Simulation summary

reaction TiI4* + Si* → TiI3* + SiI* on Si/Ti-terminated C54-TiSi2(131) (axes a < b < c) by rev-vdW-DF2 (remark: this method puts whole depositions too far uphill; the surface itself rearranges) → ΔE<sub>rxn</sub> (species adsorbed separately) 0.61 eV
reaction 1/2 [RhCl(CO)2]2(g) + 2 AlI3(g) → RhAl(s) + AlClI2(g) + 2 CO(g) + 2 I2(g) by ωB97M(2) with measured sublimation enthalpies and rev-vdW-DF2's formation energy of the solid (remark: the same calculation in ωB97M-V missed its lab check) → enthalpy change of the reaction at 298 K 2.15 eV